{"formula": "SrAgAu2Ge", "sg": "Imm2", "xc": "r²SCAN", "optical reflectivity R at 450 nm [%]": 60, "optical reflectivity R at 550 nm [%]": 55, "optical reflectivity R at 633 nm [%]": 54, "optical reflectivity R at 650 nm [%]": 54}
{"formula": "W6AlSi", "sg": "Pm-3", "xc": "r²SCAN", "optical reflectivity R at 450 nm [%]": 57, "optical reflectivity R at 550 nm [%]": 57, "optical reflectivity R at 633 nm [%]": 55, "optical reflectivity R at 650 nm [%]": 55}
{"formula": "HfLa3P5", "sg": "P63/mcm, hexagonal", "xc": "r²SCAN", "optical reflectivity R at 450 nm [%]": 42, "optical reflectivity R at 550 nm [%]": 44, "optical reflectivity R at 633 nm [%]": 42, "optical reflectivity R at 650 nm [%]": 42}
{"formula": "La3Pt2P4", "sg": "C2/m", "xc": "r²SCAN", "optical reflectivity R at 450 nm [%]": 39, "optical reflectivity R at 550 nm [%]": 39, "optical reflectivity R at 633 nm [%]": 44, "optical reflectivity R at 650 nm [%]": 45}
{"formula": "1T-palladium diselenide", "xc": "r2SCAN+rVV10", "optical reflectivity R at 450 nm [%]": 70, "optical reflectivity R at 550 nm [%]": 71, "optical reflectivity R at 633 nm [%]": 66, "optical reflectivity R at 650 nm [%]": 66}
{"formula": "Ti2TaIn", "sg": "P4/mmm", "xc": "r²SCAN", "optical reflectivity R at 450 nm [%]": 48, "optical reflectivity R at 550 nm [%]": 52, "optical reflectivity R at 633 nm [%]": 52, "optical reflectivity R at 650 nm [%]": 52}
{"formula": "Ga2PtRh3", "sg": "Pmc21, orthorhombic", "xc": "r²SCAN", "optical reflectivity R at 450 nm [%]": 58, "optical reflectivity R at 550 nm [%]": 63, "optical reflectivity R at 633 nm [%]": 65, "optical reflectivity R at 650 nm [%]": 65}
{"formula": "VNiIr6", "sg": "Fmmm", "xc": "r²SCAN", "optical reflectivity R at 450 nm [%]": 72, "optical reflectivity R at 550 nm [%]": 73, "optical reflectivity R at 633 nm [%]": 74, "optical reflectivity R at 650 nm [%]": 74}
{"formula": "SnAu2Tm2", "sg": "P42/mnm, tetragonal", "xc": "r²SCAN", "optical reflectivity R at 450 nm [%]": 58, "optical reflectivity R at 550 nm [%]": 63, "optical reflectivity R at 633 nm [%]": 59, "optical reflectivity R at 650 nm [%]": 59}
{"formula": "Rh2Zr", "sg": "Pnma, orthorhombic", "xc": "r²SCAN", "optical reflectivity R at 450 nm [%]": 52, "optical reflectivity R at 550 nm [%]": 53, "optical reflectivity R at 633 nm [%]": 56, "optical reflectivity R at 650 nm [%]": 56}
{"formula": "GaSiP3", "sg": "Pnma, orthorhombic", "xc": "r²SCAN", "optical reflectivity R at 450 nm [%]": 47, "optical reflectivity R at 550 nm [%]": 46, "optical reflectivity R at 633 nm [%]": 44, "optical reflectivity R at 650 nm [%]": 44}
{"formula": "Ga3Zn2Zr", "sg": "Cmmm, orthorhombic", "xc": "r²SCAN", "optical reflectivity R at 450 nm [%]": 63, "optical reflectivity R at 550 nm [%]": 64, "optical reflectivity R at 633 nm [%]": 60, "optical reflectivity R at 650 nm [%]": 60}
{"formula": "Sn2Zr", "sg": "P6222, hexagonal", "xc": "r²SCAN", "optical reflectivity R at 450 nm [%]": 53, "optical reflectivity R at 550 nm [%]": 55, "optical reflectivity R at 633 nm [%]": 56, "optical reflectivity R at 650 nm [%]": 57}
{"formula": "Zn11RhCa", "sg": "C2/m, monoclinic", "xc": "r²SCAN", "optical reflectivity R at 450 nm [%]": 61, "optical reflectivity R at 550 nm [%]": 65, "optical reflectivity R at 633 nm [%]": 69, "optical reflectivity R at 650 nm [%]": 70}
{"formula": "ZnNiCo2C", "sg": "P4/mmm, tetragonal", "xc": "r²SCAN", "optical reflectivity R at 450 nm [%]": 41, "optical reflectivity R at 550 nm [%]": 52, "optical reflectivity R at 633 nm [%]": 58, "optical reflectivity R at 650 nm [%]": 59}
{"formula": "SmPd2Ga2", "sg": "I4/mmm", "xc": "r²SCAN", "optical reflectivity R at 450 nm [%]": 33, "optical reflectivity R at 550 nm [%]": 58, "optical reflectivity R at 633 nm [%]": 67, "optical reflectivity R at 650 nm [%]": 69}
{"formula": "Ir9NiTi2", "sg": "P4/mmm, tetragonal", "xc": "r²SCAN", "optical reflectivity R at 450 nm [%]": 65, "optical reflectivity R at 550 nm [%]": 65, "optical reflectivity R at 633 nm [%]": 63, "optical reflectivity R at 650 nm [%]": 63}
{"formula": "PtRu3Y2Si4", "sg": "P-4m2, tetragonal", "xc": "r²SCAN", "optical reflectivity R at 450 nm [%]": 41, "optical reflectivity R at 550 nm [%]": 49, "optical reflectivity R at 633 nm [%]": 48, "optical reflectivity R at 650 nm [%]": 49}
{"formula": "In4ZnBa", "sg": "Cmcm, orthorhombic", "xc": "r²SCAN", "optical reflectivity R at 450 nm [%]": 68, "optical reflectivity R at 550 nm [%]": 70, "optical reflectivity R at 633 nm [%]": 73, "optical reflectivity R at 650 nm [%]": 73}
{"formula": "IrTa2Ti", "sg": "Ama2, orthorhombic", "xc": "r²SCAN", "optical reflectivity R at 450 nm [%]": 65, "optical reflectivity R at 550 nm [%]": 63, "optical reflectivity R at 633 nm [%]": 64, "optical reflectivity R at 650 nm [%]": 64}
{"formula": "Sn2CuPdSr", "sg": "I-4m2, tetragonal", "xc": "r²SCAN", "optical reflectivity R at 450 nm [%]": 48, "optical reflectivity R at 550 nm [%]": 40, "optical reflectivity R at 633 nm [%]": 46, "optical reflectivity R at 650 nm [%]": 50}
{"formula": "In4AgBa5", "sg": "P4/mmm, tetragonal", "xc": "r²SCAN", "optical reflectivity R at 450 nm [%]": 56, "optical reflectivity R at 550 nm [%]": 61, "optical reflectivity R at 633 nm [%]": 60, "optical reflectivity R at 650 nm [%]": 60}
{"formula": "PbEu3N", "sg": "Pm-3m, cubic", "xc": "r2SCAN+rVV10", "optical reflectivity R at 450 nm [%]": 41, "optical reflectivity R at 550 nm [%]": 39, "optical reflectivity R at 633 nm [%]": 40, "optical reflectivity R at 650 nm [%]": 40}
{"formula": "AlMg11Sr", "sg": "C2/m, monoclinic", "xc": "r²SCAN", "optical reflectivity R at 450 nm [%]": 84, "optical reflectivity R at 550 nm [%]": 83, "optical reflectivity R at 633 nm [%]": 83, "optical reflectivity R at 650 nm [%]": 83}